LAK on r2SCAN geometries gives an O atom (bonded to 1 In and 2 Ga; 3.31 Å from the defect) at an O vacancy holding two H (charge 0; as two H on metals; the missing O was bonded to 2 Ga and 1 Zn; nearest metals Ga at 1.9 Å, Zn at 2.1 Å, Ga at 2.2 Å, In at 3.4 Å and Ga at 3.7 Å) in amorphous InGaZnO4 of low density (5.24 g/cm³) (remark: such values missed their lab check; a learned potential made the glass) a quadrupole coupling C_Q of ¹⁷O of 5.38 MHz.